Simulation summary

Calculations on the second intermediate in the aqueous cleavage of the Ge-N bond of GeF3-NH2 (a cluster model of the oxidised surface of a nitride of Ge) by H3PO4 (3 further explicit waters, etchant at 1 mol/L, associative path; at this point: adduct) with B3LYP-D4/C-PCM yield a Ge-N distance (bond to the leaving group) of 1.985 Å.